Simulation summary

monoclinic Tl₂Mn₂TiSe₄ (C2/m) was studied in HSE06, where its calculated least direct gap equals 1.37 eV and its calculated band gap with spin-orbit coupling equals 1.22 eV.
AgScF5 (Immm) was studied in HSE06, where its calculated least direct gap equals 2.93 eV.
alluaudite-type Na₃In₂(PO₄)₃ was studied in HSE06, where its calculated least direct gap equals 5.41 eV and its calculated band gap with spin-orbit coupling equals 5.37 eV.
Within HSE06, monoclinic C₁₄H₂₀FNOS (P2₁) is found to have a calculated least direct gap of 4.83 eV and a calculated band gap with spin-orbit coupling of 4.81 eV.
monoclinic PtSnS₄ (P2/m) was studied in GW (G0W0@r2SCAN), where its calculated least direct gap equals 2.21 eV, its quasiparticle weight at valence top equals 0.74, its quasiparticle weight at conduction bottom equals 0.76, its calculated band gap with spin-orbit coupling equals 1.92 eV and its calculated least direct gap with spin-orbit coupling equals 2.24 eV.
cubic LiYAuAl (F4̄3m) was studied in HSE06, where its calculated least direct gap equals 1.41 eV, its calculated band gap with spin-orbit coupling equals 0.45 eV and its calculated least direct gap with spin-orbit coupling equals 1.36 eV.
orthorhombic BaCu₆Ge₂S₈ (Pbcm) was studied in HSE06, where its calculated least direct gap equals 2.09 eV and its calculated band gap with spin-orbit coupling equals 2.07 eV.
Within GW (G0W0@r2SCAN), rhombohedral RbErS₂ (R3̄m) (remark: 4f levels left out) is found to have a calculated least direct gap of 4.86 eV, a quasiparticle weight at valence top of 0.78 and a quasiparticle weight at conduction bottom of 0.82.